We ran GGA-PBEsol on oxygen-site nitrogen (site 3 of 3) in hafnium oxide (No. 18) (6.25% N) and found that its lattice parameter a is 5.117 Å, its b lattice parameter is 5.118 Å, its lattice constant c is 4.896 Å, its avg. dopant–NN distance (3 neighbors) is 2.163 Å and its lattice volume change on a per-atom basis is 0.648 %. We ran r²SCAN on TaNbN2 (Pc) and found that its mass density is 11.56 g/cm3, its nearest-neighbor distance averaged over all atoms is 2.214 Å, its lattice parameter a is 4.108 Å, its b lattice parameter is 4.109 Å, its lattice constant c is 5.534 Å and its lattice angle β of the conventional cell is 111.8 °. When Ge substituting for P (site 1 of 3) in In6P5As (C222) (10% Ge) is calculated with GGA-PBEsol, the calculated highest occupied to lowest unoccupied eigenvalue gap is 0.000 eV. We ran GGA-PBEsol on a 2D sheet of SnTeSe (remark: doubtful) and found that its ionisation energy is 5.42 eV. When ordered Ge0.375Sn0.375Si0.25 (No. 8) is calculated with GGA-PBE (remark: doubtful: it includes the strain energy of another functional's geometry), the formation enthalpy is 0.10 eV/atom. When Sn3Bi2 (No. 164) is calculated with GGA-PBE, the cell volume per atom is 34.0 Å³/atom. When IrCu5Al4 (C2/m) is calculated with GGA-PBEsol, the min. internuclear distance is 2.398 Å. We ran r²SCAN on MgZnCdO3 (No. 8) and found that its average electron effective mass is 0.21 m_e. When the W2MoSi6(110) surface (No. 139) (6.8 Å film) is calculated with PET-OMat-S (machine-learned potential), the surface energy is 2.06 J/m^2. We ran r²SCAN on YTiCdSi2 (No. 156) (remark: doubtful: it includes the strain energy of another functional's geometry) and found that its E_mix (ref. YTi2Si2 and YCd2Si2, both P-3m1) is -18.93 meV atom⁻¹. We ran RPBE on a neutral germanium-on-tellurium antisite defect (site 3 of 4) in ordered Sn0.8Ge0.2Se0.2Te0.8 (No. 8) (30-atom cell) and found that its calculated widest gap in the density of states around EF is 0.235 eV and its calculated highest occupied to lowest unoccupied eigenvalue gap is 0.000 eV. When a manganese substitutional in fcc technetium (1 in 27) is calculated with PET-OMat-S (machine-learned potential), the substitutional energy is 0.16 eV. We ran LDA on the neutral oxygen interstitial in ordered W0.25Mo0.75Se2 (No. 187) (36-atom cell, from the pure elements) (remark: doubtful: it includes the strain energy of another functional's geometry) and found that its E_f is -0.16 eV. When a neutral molybdenum-on-tantalum antisite defect in TaWMoN3 (No. 146) (24-atom cell) is calculated with r²SCAN, the density of states within about 0.4 eV of the Fermi energy is 0.478 states/eV per atom. When the CsRbSnBr6(110) surface (No. 216) (15.7 Å film) is calculated with PBE+D3(BJ) (remark: doubtful: it includes the strain energy of another functional's geometry), the surface energy is 0.21 J/m^2. We ran GGA-PBE on the PbSnS2(100) surface (No. 12) (20.6 Å film) and found that its surface energy is 0.27 J/m^2.